GaIr$_{2}$Y$_{5}$ in I4/mcm, #140; r²SCAN; EFG tensor eigenvalue V$_{zz}$ for Ir: -17.7 ×10²¹ V/m²; asymmetry parameter of the electric field gradient at Ir: 0.16; magnitude of e²qQ/h at the Ir site: 349 MHz; max. NQR freq. (Ir): 175 MHz